- Ge2Bi2Se5, two-dimensional crystal, in-plane ε_xx = ε_yy = +0.5%: r2SCAN meta-GGA CBM effective mass 0.13 m0
- Zr3Se2Te4 (P-3m1), (0001) in-plane biaxial strain of -2.25%: DFT-LDA mean atomic volume 25.9 Å3/atom